Calculated properties

Gd2Si2O7 (P21/c) by r2SCAN (remark: the magnetic order is undecided) → total magnetic moment per atom 0.0 Bohr magnetons per atom
Ca2Zn (I4/mmm) by vdW-DF3-opt2 → total magnetic moment per atom 0.0 Bohr magnetons per atom